DFT results

With the mean of r2SCAN and BEEF-vdW, we obtain for O/Th(111) (remark: may be unconverged) an adsorption-induced work-function shift ΔΦ at θ = 1/4 ML of 0.00 eV.
Calculations on O/Zr(0001) with HSE06 (remark: may be unconverged) yield an adsorption-induced work-function shift ΔΦ at θ = 1/4 ML of -0.21 eV.
With the mean of r2SCAN and BEEF-vdW, we obtain for an O adlayer on a monolayer Al film on the Ag(111) substrate (remark: may be unconverged) an adsorption-induced work-function shift ΔΦ at θ = 1/4 ML of -0.18 eV.